Computed values

crystal	space group	theory	result
Ti3Ni	Pm-3n	PBEsol	lowest optical phonon at the zone centre (negative if imaginary) 148.0 cm⁻¹
Zn3HgS3Se	Amm2	r2SCAN	volume 21.8 Å³ per atom
MgCd3SeTe3	Amm2	PET-OMat-S (machine-learned potential)	formation energy -0.60 eV per atom
Mo4Ag	P-1	HSE06	volume 15.8 Å³ per atom